compound & space group & case & theory & remark & result \\
\hline
amorphous HfO₂ surface carrying 6.7 × 10¹⁴ OH/cm² & - & band of the bend of OH bonded to two Hf (the 2nd highest in wavenumber of 5 such; one mode per cell) at the reacting site before the step O-H* + MoO2Cl2 → O-MoO2Cl* + HCl, 1.2 nm² per periodic cell & DFT-PBEsol & such values missed their lab check in r2SCAN+rVV10; one small patch, and a learned potential made the glass & band position (harmonic approximation) 773 cm⁻¹ \\
bare α-Al2O3(0001) & - & gain peak (mostly the antisymmetric C-H stretch of CH3 bonded to N) in the infrared difference spectrum (after less before, reacting groups only, field normal to the surface, 20 cm-1 line width) of the step SiMe2(NMe2)2 → SiMe2(NMe2)* + NMe2*, 1.4 nm² cell & r2SCAN+rVV10 & such values missed their lab check in r2SCAN+rVV10; other bonds also changed, which the equation doesn't show; the product may have lower forms & band position (harmonic approximation) 3075 cm⁻¹ \\
hydroxylated (101) face of α-cristobalite SiO₂ with 4.9 OH nm⁻² present as single silanols & - & band of the antisymmetric C-H stretch of CH2 bonded to C and Mo (one mode per cell) at the reacting site after the step O-MoCl4* + BEt3 → O-MoEtCl3* + BEt2Cl (earlier: MoCl5 binds at O-H and loses Cl as HCl), 1.6 nm² per periodic cell & DFT-PBEsol & such values missed their lab check in r2SCAN+rVV10; the product may have lower forms & band position (harmonic approximation) 3085 cm⁻¹ \\
otherwise H-covered Si(110) & - & band of the antisymmetric deformation of GeH3 bonded to Ge (2 modes per cell) at the reacting site after the step Ge2H6(g) → Ge2H5* + H* (at two bonded surface atoms (bare Si and bare Si)), 1.3 nm² cell & rev-vdW-DF2 & the product may have lower forms & ω_harm (intensity-weighted mean) 855 cm⁻¹ \\
bare Mo(110) surface & - & band of the N-N stretch of NH2 bonded to Mo and N (mixed with the skeletal bend at Mo bonded to 10 Mo and N; one mode per cell) at the reacting site after the step N2H4 → NHNH2* + H* (N2H4 dissociates at a bond to H), 1.1 nm² per periodic cell & r2SCAN+rVV10 & such values missed their lab check in r2SCAN+rVV10; the product may have lower forms & band position (harmonic approximation) 910 cm⁻¹; harmonic wavenumber after deuteration (H → D) 901 cm⁻¹ \\
wurtzite ZnO & No. 186 & complex of sulfur incorporated on the oxygen sublattice and copper incorporated on the zinc sublattice, charge +2, C1 symmetry, local vibrational mode: the 2nd highest of 3 found about its light atoms, in a phonon gap & RPBE at r2SCAN's lattice & its lab check passed, but had no case like this & harmonic wavenumber ν̃ 294 cm⁻¹ \\
4H-SiC & - & complex of antisite silicon on the carbon sublattice and magnesium incorporated on the silicon sublattice, 4H polytype, charge -1, C3v symmetry, local vibrational mode: the highest of 4, mostly of atoms other than the defect's Mg, 2-fold degenerate & RPBE at r2SCAN's lattice & may lie within the host's longitudinal optical band & harmonic wavenumber ν̃ 959 cm⁻¹ \\
rhombohedral AlLaO₃ & - & complex of hydrogen in an interstitial position and hydrogen in an interstitial position, charge +2, Ci symmetry, local vibrational mode: the 3rd highest of 5, shared by the defect's H and H & DFT (r2SCAN) & - & harmonic wavenumber ν̃ 1153 cm⁻¹; harmonic frequency with both H atoms of the defect replaced by D 830 cm⁻¹ \\
β-Si3N4(0001) with 6.0 NH2 and 6.0 NH per nm² & - & band of the antisymmetric N-C stretch of CH3 bonded to N (mixed with the rock of CH3 bonded to N; 2 modes per cell) at the reacting site after the step N-H* + HfCp(NMe2)3 → N-Hf(C5H5)(NMe2)2* + HNMe2, 1.5 nm² cell & r2SCAN+rVV10 & such values missed their lab check in r2SCAN+rVV10; the product may have lower forms & ω_harm (intensity-weighted mean) 1157 cm⁻¹ \\
bare W(110) & - & band of the C-H stretch of CH bonded to two C and W (the 2nd highest in wavenumber of 3 such; one mode per cell) at the reacting site after the step aniline → NHPh* + H* (aniline dissociates at a bond to H), 1.1 nm² cell & r2SCAN+rVV10 & such values missed their lab check in r2SCAN+rVV10; the product may have lower forms & band position (harmonic approximation) 3112 cm⁻¹; anharmonic vibrational frequency in the Morse approximation 2976 cm⁻¹; harmonic wavenumber after deuteration (H → D) 2296 cm⁻¹ \\
ordered Hf₀.₅Zr₀.₅O₂ & No. 7 & complex of silicon incorporated on the hafnium sublattice and silicon incorporated on the hafnium sublattice, polar orthorhombic phase, Hf and Zr in alternate (001) planes, charge 0, C1 symmetry, local vibrational mode: the 2nd highest of 3 found about its light atoms, mainly a stretch of O-Si & RPBE at r2SCAN's lattice & its lab check passed, but had no case like this; may lie within the host's longitudinal optical band & harmonic vibrational frequency (96-site supercell, single k-point) 798 cm⁻¹ \\
monoclinic ZrO2 & P21/c & Hf on Zr's site next to Si on Zr's site, charge -1, C1 symmetry, local vibrational mode: the highest of 2, mainly a stretch of O-Si & RPBE at r2SCAN's lattice & its lab check passed, but had no case like this & harmonic wavenumber ν̃ 828 cm⁻¹ \\
bixbyite In2O3 & Ia-3 & Si on In's site next to Ti on In's site, charge +2, C1 symmetry, local vibrational mode: the 4th highest of 5 found about its light atoms, mostly of atoms other than the defect's Si & DFT (r2SCAN) & its lab check passed, but had no case like this & harmonic wavenumber ν̃ 709 cm⁻¹; harmonic vibrational frequency with silicon-30 substituted for the defect's silicon-28 atom 707 cm⁻¹ \\
zinc-blende InP & F-43m & P on In's site next to P on In's site, charge -2, C1 symmetry, local vibrational mode: the 3rd highest of 10 found about its light atoms, mainly a stretch of P-P & PBEsol at r2SCAN's lattice & further local modes may be missing & harmonic vibrational frequency (64-site supercell, single k-point) 408 cm⁻¹ \\
amorphous InGaZnO₄ surface carrying 6.9 × 10¹⁴ OH/cm² & - & band of the bend of OH bonded to two Zn (mixed with the bend of OH bonded to Ga and In; the lower in wavenumber of 2 such; one mode per cell) at the reacting site before the step O-SiH2(NEt2)* + H2O → O-SiH2(OH)* + HNEt2 (earlier: SiH2(NEt2)2 binds at O-H and loses NEt2 as HNEt2), 1.2 nm² per periodic cell & rev-vdW-DF2 & such values missed their lab check in r2SCAN+rVV10; one small patch, and a learned potential made the glass & band position (harmonic approximation) 719 cm⁻¹ \\
zinc-blende GaAs & F-43m & Li on Ga's site, charge -2, Td symmetry, local vibrational mode: the only one, 3-fold degenerate & RPBE at r2SCAN's lattice & - & harmonic vibrational frequency (64-site supercell, single k-point) 472 cm⁻¹ \\
hydroxylated MgO(111), with 13.1 bridging OH per nm² & - & band of the O-H stretch of hydrogen-bonded OH bonded to three Mg (the higher in wavenumber of 2 such; one mode per cell) at the reacting site after the step O-H* + Hf(NMe2)4 → O-Hf(NMe2)3* + HNMe2, 0.9 nm² cell & rev-vdW-DF2 & such values missed their lab check in r2SCAN+rVV10; the product may have lower forms & band position (harmonic approximation) 3464 cm⁻¹ \\
bare germanium (001) surface with a 2×1 reconstruction & - & band of the Si-H stretch of SiH bonded to two Cl and Ge (one mode per cell) at the reacting site after the step SiH2Cl2(g) → SiHCl2* + H* (at the two atoms of one dimer (bare Ge and bare Ge)), 2.6 nm² per periodic cell & r2SCAN+rVV10 & the product may have lower forms & band position (harmonic approximation) 2207 cm⁻¹; anharmonic vibrational frequency in the Morse approximation 2127 cm⁻¹; harmonic wavenumber after deuteration (H → D) 1589 cm⁻¹ \\
hexagonal La2O3 & P-3m1 & Al on La's site next to a vacancy of O, charge 0, at a 4-fold site of O, C1 but nearly Cs symmetry, local vibrational mode: the highest of 2, mainly a stretch of O-Al & DFT (r2SCAN) & its lab check passed, but had no case like this; may lie within the host's longitudinal optical band & harmonic wavenumber ν̃ 580 cm⁻¹ \\
H-covered In0.5Ga0.5P(001)-2×2 & - & band of the P-H stretch of PH bonded to Ga, In and P (one mode per cell) at the reacting site before the step Zn(CH3)2(g) + H* → ZnCH3* + CH4(g) (at a surface P atom; with one H on each dimer), 1.3 nm² cell & DFT-PBEsol & - & band position (harmonic approximation) 2325 cm⁻¹ \\
wurtzite GaN & No. 186 & complex of beryllium in an interstitial position and boron incorporated on the gallium sublattice, charge +2, Cs symmetry, local vibrational mode: the 13th highest of 13, mostly of atoms other than the defect's B and Be, in a phonon gap & DFT (r2SCAN) & its lab check passed, but had no case like this & harmonic wavenumber ν̃ 351 cm⁻¹; harmonic local-mode frequency with boron-10 substituted for the defect's boron-11 atom 352 cm⁻¹ \\
rutile SnO2 & P42/mnm & Ga on Sn's site next to interstitial H, charge 0, Cs symmetry, local vibrational mode: the highest of 4, mainly a stretch of O-H & DFT (r2SCAN) & - & harmonic wavenumber ν̃ 3450 cm⁻¹; harmonic frequency with the defect's H replaced by D 2511 cm⁻¹; harmonic wavenumber after ¹⁶O → ¹⁸O isotopic substitution of one oxygen atom 0.98 Å from the defect's hydrogen 3439 cm⁻¹ \\
C-type Y₂O₃ & - & complex of an yttrium vacancy defect and nitrogen incorporated on the oxygen sublattice, charge 0, C1 symmetry, local vibrational mode: the only one, mainly a stretch of O-N & HSE06 at r2SCAN's lattice & its lab check passed, but had no case like this & harmonic wavenumber ν̃ 1521 cm⁻¹ \\
Ru(0001), with a quarter layer of O in hcp hollows (2×2) & - & band of the rock of CH3 bonded to Ru (2 modes per cell) at the reacting site after the step Pt(MeCp)Me3 → Pt(MeCp)Me2* + Me*, 1.0 nm² cell & rev-vdW-DF2 & such values missed their lab check in r2SCAN+rVV10; the product may have lower forms & ω_harm (intensity-weighted mean) 674 cm⁻¹ \\